Computed values

## freestanding (-111)-oriented monoclinic Hf0.5Zr0.5O2 (P21/c) thin film with a thickness of 5 cation layers, alternating Hf/Zr layers, NH substituted for O at 4 site(s) per 44 Å² cell on each side
r2SCAN+rVV10 results
remark: the same calculation in HSE06 missed its lab check; sensitive to the arrangement of H; the k-mesh can miss a band edge
bulk-referenced ionization potential on the side with the higher vacuum level: 5.41 eV
bulk-referenced IP of the surface with the lower vacuum energy: 4.98 eV

## freestanding (010)-oriented monoclinic HfO2 (P21/c) thin film with a thickness of 6 cation layers, 1 × (O → NH) per face per cell, cell area 26 Å²
HSE06 on r2SCAN+rVV10 geometries results
remark: not checked against measurements; sensitive to the arrangement of H; the k-mesh can miss a band edge
IP (average of both sides): 7.07 eV
electron affinity referenced to the mean vacuum level of the two surfaces: 2.36 eV
calculated band gap (counting any surface states): 4.7 eV

## freestanding (110)-oriented tetragonal ZrO2 (P42/nmc) thin film with a thickness of 6 cation layers, hkl in the 3.6 × 3.6 × 5.2 Å cell setting, 2 NH3/26 Å² adsorbed on each face
r2SCAN+rVV10 results
remark: not checked against measurements; it may have no barrier to the lower form; sensitive to the arrangement of H; only metastable; the k-mesh can miss a band edge
IP (average of both sides): 5.00 eV
electron affinity referenced to the mean vacuum level of the two surfaces: 0.77 eV
calculated band gap (counting any surface states): 4.2 eV